First-principles data

Compound & Space group & Case & Method & Result & experimental value \\
\hline
YSc2N3 & C2/m, monoclinic & silicon at the nitrogen position (site 1 of 2), 1 out of 15 & DFT (PBE) & cell parameter a 5.817 Å; lattice constant b 9.976 Å; lattice parameter c 3.343 Å; average distance from the impurity site to the 6 nearest atoms 2.556 Å; relative variation of the volume per atom 4.366 % & - \\
GeSSe & P3m1, trigonal & - & PBE+D3(BJ) & cell parameter a 3.508 Å; lattice parameter c 5.821 Å; volumetric mass density 4.915 g/cm3; mean nearest-neighbor separation 2.479 Å; average layer spacing d_avg 5.821 Å & GeSSe (α): density 4 g/cm³ \\